Calculated properties

We ran AMSET without the carriers' screening of phonons (r2SCAN's bands fitted to HSE06's, with spin-orbit coupling) on Hg₄As₃P₅ in P1 and found that its μp at 600 K from AMSET is 59 cm² V⁻¹ s⁻¹, its AMSET-calculated p-type power factor maximized over carrier concentration at 600 K is 14.4 μW/(cm K²), its S (AMSET, p = 10¹⁹ cm⁻³, T = 600 K) is 311 μV K⁻¹, its p-type zT_max at 600 K for an assumed κ_lat is 0.50, its hole drift mobility along the second-best axis at T = 600 K from AMSET is 56 cm² V⁻¹ s⁻¹ and its 1/τ_POP (holes, pure crystal, 600 K) is 54.0 per ps. We ran HSE06 with independent particles on LaAgO₂ in P2/c (wavelength: 193) and found that its α at 193 nm based on the HSE06 electronic structure is 52.01 per μm, its electronic contribution to the relative permittivity from HSE06 bands at the independent-particle level is 4.19 and its HSE06 Abbe number is 19.5. We ran r2SCAN+rVV10 on K2InGaSn4 in P212121 and found that its lattice thermal conductivity along the a axis at 300 K from the Boltzmann transport equation with r2SCAN is 1.19 W/mK, its κ_lat,b (300 K, BTE, r2SCAN) is 1.06 W/mK, its c-axis lattice thermal conductivity at 300 K from the Boltzmann transport equation with r2SCAN is 1.03 W/mK, its mean free path above which phonons carry half of the heat at 300 K (Boltzmann transport, r²SCAN) is 49.4 nm, its lattice contribution to the thermal conductivity at 300 K (directional average, single isotope per element, r2SCAN + BTE) is 1.10 W/mK and its fractional four-phonon contribution to the inverse lifetime of heat-carrying phonons at 300 K from Boltzmann transport theory at the r2SCAN level is 7.3 %. We ran phonons at Γ and the response to a field (r2SCAN+rVV10) on TlSe-type thallium indium disulfide in I4/mcm (temperature: 300, bands: hse06, carriers: electrons, doping: 19) and found that its effective polar optical phonon energy is 16 meV. When HgGa2S2 in P-6m2 is calculated with hybrid DFT (HSE06), the calculated E_gap is 1.44 eV. When the (113̄) facet of Co₂Ni₁₃ in P1̄ is calculated with DFT (r2SCAN), the workfunction is 4.92 eV. We ran anisotropic Eliashberg theory in r2SCAN on ScZr₂ in R3̄m (spin-orbit: if heavy) and found that its anisotropic Migdal–Eliashberg critical temperature Tc (r²SCAN, SOC-corrected where applicable) is 9.5 K. When the (110) facet of Zn₂SeS in P4̄m2 is calculated with DFT (r2SCAN), the E_surf is 0.66 J m⁻². We ran DFT (r2SCAN) on the (102) facet of chalcopyrite BeCN₂ and found that its E_surf is 2.03 J m⁻². When the (211) facet of Ge₃P₄ in P4̄3m is calculated with DFT (r2SCAN) (remark: may be polar), the E_surf is 0.74 J m⁻². We ran DFT (r2SCAN) on KScSi in P4/nmm and found that its E_f is -0.37 eV/atom. We ran the Bethe-Salpeter equation for an X-ray absorption spectrum (on r2SCAN's bands) on tetrafluorophosphorane in P2₁2₁2₁ and found that its BSE-calculated cross-section σ at the first peak of the phosphorus K-edge NEXAFS spectrum is 0.57 Mb.